First-principles data

According to r2SCAN+rVV10, the reaction [C4H9S]* + Hf(NEtMe)4 → NEtMe* + [C4H9S]Hf(NEtMe)3 (Hf(NEtMe)4 = tetrakis(ethylmethylamido)hafnium) at a full inhibitor layer of butanethiol (bound by BuSH + OH* → C4H9S* + H2O; 3.3 per nm²), less one molecule per cell, on a-HfO₂ slab with 6.7 surface OH per nm² (slab cell with a surface area of 1.19 nm²) (remark: an unconfirmed saddle; one patch of a glass that a learned potential made) has a min of the two reacting Hf-S distances at the TS of 2.65 Å, a longer of the two reacting Hf-S distances at the TS of 3.56 Å, a min of the two reacting N-Hf distances at the TS of 2.13 Å and a longer of the two reacting N-Hf distances at the TS of 3.41 Å.

At the r2SCAN+rVV10 level, the reaction [S]* + HfCl4 → Cl* + [S]HfCl3* at a full inhibitor layer of benzenethiol (bound by PhSH → C6H5* + S* + ½ H2; 1.9 per nm²) on clean Ru(0001) (slab cell with a surface area of 1.57 nm²) (remark: an unconfirmed saddle) shows a Hf–S distance of the forming or breaking bond in the activated complex of 2.59 Å, a Hf–Cl distance of the forming or breaking bond in the activated complex of 3.61 Å and a Cl–Ru distance of the forming or breaking bond in the activated complex of 3.20 Å.